First-principles data

beta-Si3N4 (P63/m), Er on Si's site, charge -1, no free-carrier scattering, 1e20 defects/cm³, averaged over directions | PBEsol (partly with r2SCAN force constants) + T-matrix and Boltzmann transport (remark: the same calculation in r2SCAN missed its lab check on dopants that give free carriers; the defect's scattering is probably a little low; this method makes the pure crystal's conductivity far too high) | lattice thermal conductivity κ<sub>L</sub> at 200 K 48.9 W/m·K | lattice thermal conductivity κ<sub>L</sub> at 400 K 36.4 W/m·K | lattice thermal conductivity κ<sub>L</sub> at 600 K 28.9 W/m·K
the aqueous cleavage of the Hf-N bond of Hf(NH2)3-NHHf(NH2)3 (a cluster model of a nitrogen-rich nitride of Hf) by HCl, 3 further explicit waters, etchant at 1 mol/L, its parts already together, a path on which the metal first binds the new group | LC-ωPBE-D3(BJ)/SMD//B3LYP-D4 (remark: this method missed its lab check; the change with temperature is unreliable; rough, as its top isn't a saddle; the metal has fewer neighbors than in many solids, so may react far more easily than its film; the metal may hold too few waters; ωB97M-V's barriers on metals are below measured ones; forms with a further bridge, which can be much lower, were left out) | lg(k/s⁻¹) per bond from Eyring theory at 80 °C and c(preassociated etchant) = 1 mol/L 3.8
wurtzite GaN with B on 12.5% of the cation sites, stress-free, one quasi-random Ga42B6N48 cell | HSE06 on r2SCAN+rVV10 geometries (remark: this method missed its lab check) | calculated band gap E<sub>g</sub> (counting any defect levels) 3.60 eV
TiF4 adsorbed on fluorinated α-Al2O3(0001), with 15.3 bridging F per nm², coverage 0.73 per nm², intact | RPBE-D3//r2SCAN+rVV10 (remark: not checked against measurements) | ΔE<sub>ads</sub> (negative means binding) -0.24 eV